With r²SCAN0, we obtain for BaSrCd$_{2}$Sb$_{2}$Br$_{2}$ (P2/m, #10) (remark: doubtful: it includes the strain energy of another functional's geometry) an energy of mixing ΔE$_{mix}$ (reference states: SrCdSbBr and BaCdSbBr, both in space group R-3m) of -0.357 meV per atom.